Calculations on SrCu4Sn2 in I4/mcm, #140 (element: Sn) with PET-MAD, harmonic, on a structure that the potential relaxed and DFT didn't yield a MLIP-predicted per-axis RMS thermal displacement of Sn atoms at 298 K of 0.093 Å.